DFT results

Q: What does ωB97X-D3(BJ) give for gaseous BCl(NEt2) (name: chloro(diethylamido)boron)?
A: The B-Cl internuclear distance is 1.760 Å, the B-N internuclear distance is 1.378 Å and the chlorine–boron–nitrogen angle is 125 degrees.

Q: What does r²SCAN on HSE06 geometries give for a N_O center in ordered Hf0.5Zr0.5O2 (Pc) (polar o-phase, (001) planes stacked Hf/Zr/Hf/Zr, q = +2, spin state S = 1/2, O site with a first shell of 2 Hf + 1 Zr at d_avg = 2.11 Å, local symmetry ~C1)?
A: The integrated spin density summed over all Hf sites is 0.01 electrons, the integrated spin density summed over all N sites is 0.74 electrons, the integrated spin density summed over all O sites is 0.25 electrons and the integrated spin density summed over all Zr sites is 0.00 electrons.

Task: estimate the RPBE result for interstitial F at the Σ5 (210)[001] symmetric tilt grain boundary in L12 Al3Sc (area per solute atom of 1.12 nm²) (remark: not checked against measurements).
Answer: solute-induced change in the work of separation per solute atom in the Rice-Wang model, lowest-energy site on either fracture surface (negative = embrittling) -1.57 eV

Q: What does GGA-PBEsol give for InSb (F-43m) ([110] tensile deformation with full transverse and shear relaxation) (remark: the same calculation in r2SCAN missed its lab check)?
A: The ideal tensile strength σ_ideal at the first Cauchy stress maximum is 5.91 GPa.

Q: What does r²SCAN+rVV10//rev-vdW-DF2 give for B2 adsorbed on Rh(211) (remark: the same calculation in rev-vdW-DF2 missed its lab check; the slab's lower magnetic state isn't used)?
A: The E_f (vs. BH3(g), H2(g)) is -3.32 eV.

Q: What does HSE give for a Ta_Si center in α-Si3N4 (6c Wyckoff site, 4 N neighbors, mean distance 1.74 Å) (remark: this method missed its lab check)?
A: The highest stable charge state is 1 e.

Task: estimate the r²SCAN+rVV10 result for the reaction Hf(NMe2)4 → C8H23HfN4* + H* (by C-H scission; Hf(NMe2)4 = tetrakis(dimethylamido)hafnium) at a full inhibitor layer of benzotriazole (bound by benzotriazole → C6H5N3*; 2.0 per nm²) on bare tungsten(110) (1.48 nm² surface unit cell).
Answer: Bader charge of the reacting C atom at the transition state 0.56 e and Bader charge of the reacting H atom at the transition state -0.35 e

Task: estimate the r²SCAN result for a W_i center in HfSiO4 (I4_1/amd).
Answer: QTAIM charge of the W atom with the defect in the +6 charge state 3.09 e, QTAIM charge of the W atom with the defect in the +5 charge state 2.71 e, QTAIM charge of the W atom with the defect in the +3 charge state 1.93 e, QTAIM charge of the W atom with the defect in the +2 charge state 1.55 e, QTAIM charge of the W atom with the defect in the +1 charge state 1.14 e and QTAIM charge of the W atom with the defect in the 0 charge state 0.59 e

Q: What does HSE06 + Boltzmann transport with a constant mean free path give for Sr3Al2Si2 (Immm) (r2SCAN-relaxed structure, a < b < c) (remark: the same calculation in r2SCAN missed its lab check; a component's sign depends on the scattering that is assumed; so anisotropic that a polycrystal's value can lie far from the mean)?
A: The ordinary Hall coefficient for B ∥ a and ω_cτ ≪ 1 at 295 K (R_H < 0 for electrons) is -2.20 ×10⁻¹⁰ m³/C, the ordinary R_H at 295 K (H ∥ b, low-field limit, negative if electron-like) is 0.676 ×10⁻¹⁰ m³/C, the low-field ordinary Hall coeff. (295 K, B ∥ c, n-type negative) is 3.76 ×10⁻¹⁰ m³/C and the orientation-averaged normal Hall coefficient at 295 K (low field, negative for n-type conduction) is 0.743 ×10⁻¹⁰ m³/C.

Q: What does LAK on r²SCAN geometries give for silicon-doped β-Ga2O3 (C2/m) at a doping level of 9.5×10²⁰ cm⁻³ (2.5% of the gallium sites) (uncharged dopants in a regular array, each next to 4 oxygen atoms, r2SCAN lattice as before doping, SOC ignored) (remark: not checked against measurements)?
A: The height of the Fermi level above the conduction band bottom for rigid-band doping of the pure crystal to the same free-electron density is 1.024 eV and the N(E_F) of the undoped host with rigid bands filled to the same electron concentration is 1.7e+21 per eV per cm³.

Task: estimate the r²SCAN+rVV10 result for a shorted MIM capacitor with a wurtzite Al0.67Sc0.33N(0001) dielectric and Al(111) electrodes (8 cation planes thick, ordered alloy with zigzag chains of the rarer cation, fcc Al strained to fit the film, abrupt single-domain model, with 1 N removed and 1 O added for each outermost cation at its top interface, polarized toward the top interface) (remark: not checked against measurements; an electrode reconstructed; carriers spilled into the film in r2SCAN+rVV10, so barriers and fields reflect a pinned band edge, not the interface).
Answer: out-of-plane polarization ratio P_mid-film/P_bulk 93 %

Task: estimate the CCSD(T)//ωB97X-D3(BJ) result for the dissociation of gaseous GeH2(PH3) into GeH2 and PH3 (remark: not checked against measurements).
Answer: bond dissociation energy at 0 K 0.79 eV

Q: What does transition-state theory on rev-vdW-DF2//r²SCAN+rVV10 give for the reaction [C2H3O2]* + Ru(tmm)(CO)3 → [C2H3O2]Ru(tmm)(CO)2* + CO (Ru(tmm)(CO)3 = tricarbonyl(trimethylenemethane)ruthenium) at a full inhibitor layer of acetic acid (bound by AcOH + OH* → C2H3O2* + H2O; 3.4 per nm²) on amorphous SiO2 with 4.1 OH per 100 Å² of surface (in-plane cell area 1.45 nm², pressure of the gas 10 Pa) (remark: not checked against measurements; an unconfirmed saddle; one patch of a glass that a learned potential made; the slab has a lower form; with estimated vibrations)?
A: The log10(r_net / s⁻¹) per site at 150 °C, competing reactions neglected is -17.6, the log10(r_net / s⁻¹) per site at 250 °C, competing reactions neglected is -14.5 and the log10(r_net / s⁻¹) per site at 350 °C, competing reactions neglected is -12.5.

Q: What does DD-PBE0 give for diffusion of the pair of substitutional Ge and a vacancy on Si sites along the Σ5 (310)[001] symmetric tilt grain boundary in diamond-cubic Si (defect charge state 0) (remark: not checked against measurements)?
A: The migration barrier along [1-30] is 2.33 eV.

Task: estimate the r²SCAN+rVV10 result for one He atom in hydrogenated silicon nitride glass (SiN:H, H atomic fraction 20%) represented by Si44N62H26 (at the bottleneck of one cell, in a ring of 10 Si and 10 N atoms, centered 1.69 Å from the nearest atom of the unperturbed glass, shortest contact He–H 1.94 Å) (remark: not checked against measurements; the glass is a bond-switching model).
Answer: permeation energy barrier ΔE_perm (top of the easiest pathway through the glass, with the free gas as zero) 0.33 eV, diffusion barrier (highest point on the lowest-barrier path through the glass, relative to the lowest-energy site) 0.37 eV and ΔZPE (permeation barrier) 0.04 eV

Q: What does r²SCAN give for a free-standing 1.56 nm diameter [100] nanowire of Au (Fm-3m) (45 atoms per repeat) (remark: not checked against measurements)?
A: The formation energy per atom relative to the parent bulk crystal at 0 K is 0.320 eV atom⁻¹ and the effective surface energy γ_eff at 0 K (excess energy per nominal area) is 1.14 J m-2.

Q: What does detailed balance with unit sticking on rev-vdW-DF2 give for BCl3 on Mo(321) (remark: this method missed its lab check on binding energies; some starts fell apart, so it may be short-lived)?
A: The base-10 logarithm of the desorption rate constant in s⁻¹ at 200 °C is -8.2, the base-10 logarithm of the desorption rate constant in s⁻¹ at 300 °C is -4.0 and the base-10 logarithm of the desorption rate constant in s⁻¹ at 400 °C is -1.0.

Q: What does B3LYP-D4/C-PCM with no outer waters give for [InCl2(H2O)4]+ in aqueous media (singlet with an octahedral ligand arrangement)?
A: The bond length r(O-H) at the H bearing the most positive charge is 0.973 Å, the zero-point vibrational energy (ZPVE) is 262.9 kJ/mol and the coordination number of In is 6.

Q: What does r²SCAN give for Si_As at the (111) CTB in InAs (F-43m) (rotational twin, defect charge q = -1) (remark: not checked against measurements)?
A: The dopant segregation energy at the site closest to the fault plane, taken from the side of the polar fault with the lower dopant energy, negative values meaning segregation is favored is 0.024 eV and the minimum segregation energy over sites near the planar fault, for the side of the polar fault on which the defect has the lower energy, negative if bound to the fault is 0.007 eV.

Q: What does harmonic transition-state theory on r²SCAN+rVV10//rev-vdW-DF2 give for the reaction TiI4* + H* → TiI3* + HI* on N/Ti-terminated TiN(100) (remark: the same calculation in rev-vdW-DF2 missed its lab check on barriers; an adsorbed state has a lower form, perhaps behind a barrier; a lower path, on which other bonds change too, may exist; DFT didn't follow the whole path)?
A: The log10 of the forward reaction rate per site in s⁻¹ at unit coverages and 200 °C is 6.2, the log10 of the forward reaction rate per site in s⁻¹ at unit coverages and 300 °C is 7.2 and the log10 of the forward reaction rate per site in s⁻¹ at unit coverages and 400 °C is 7.9.

Task: estimate the optB88-vdW//rev-vdW-DF2 result for the reaction Ru(Me-amd)(CO)* → Ru(Me-amd)* + CO* on Ru(10-11) (Me-amd: N,N'-dimethylacetamidinate) (remark: the same calculation in rev-vdW-DF2 missed its lab check; close to its periodic image, so may depend on the cell's size).
Answer: activation energy from the adsorbed reactant 0.41 eV

Q: What does HSE06 ΔSCF on r²SCAN geometries give for an O atom (neighbours Ga at 1.88 Å (which has 4 O), Zn at 1.96 Å (4 O), In at 2.40 Å (6 O), In at 2.41 Å (6 O)) in low-density a-InGaZnO4 (ρ = 5.53 g/cm³) (quenched, defect-free, sample ID 3) (remark: not checked against measurements; a learned potential made the glass)?
A: The O 1s chemical shift in binding energy, referenced to the average of all O sites in the defect-free film is -0.25 eV.

Task: estimate the LAK on r²SCAN geometries result for an O atom (bonded to 2 In and 1 Ga; 3.02 Å from the defect) at an O vacancy (charge +2; the missing O was bonded to 1 In and 2 Ga; nearest metals Ga at 1.7 Å, Ga at 1.8 Å, In at 2.1 Å, Ga at 3.0 Å and Ga at 3.2 Å) in amorphous In-Ga oxide (In:Ga = 1:1) (remark: such values missed their lab check; a learned potential made the glass).
Answer: ¹⁷O QCC (C_Q) 5.73 MHz

Q: What does HSE06 on r²SCAN geometries give for an In atom (neighbours O at 2.09, 2.11, 2.15, 2.17 and 2.34 Å; nearest metal Ga at 3.04 Å; 4.82 Å from the defect) at an O vacancy (charge +1; the missing O was bonded to 1 In, 1 Ga and 1 Zn; nearest metals Ga at 2.0 Å, Zn at 2.0 Å, In at 2.9 Å, Ga at 3.1 Å and Ga at 3.2 Å) in amorphous phase of In-Ga-Zn-O with 1:2:1 cation stoichiometry (remark: not checked against measurements; a learned potential made the glass; this method's Ga and In couplings were 30 to 70% too small in two measured radicals; the isotropic part lacks core polarization; this form is never the stable one in HSE06)?
A: The Fermi contact term for ¹¹⁵In is 101 MHz, the weakest principal hyperfine coupling to the indium-115 nucleus is 99.0 MHz, the principal hyperfine parameter A_ii of ¹¹⁵In (second largest in magnitude) is 100 MHz and the largest-magnitude eigenvalue of the In-115 hyperfine matrix is 103 MHz.